1. HfNbMn2 (space group P4/mmm): GGA-PBEsol (remark: without LO-TO splitting) highest optical phonon frequency at Γ 268 cm⁻¹
2. GaZnTi₆ (space group Pm3̄): PET-OMAD-S (machine-learned potential) (remark: without LO-TO splitting) highest optical phonon frequency at Γ 275 cm⁻¹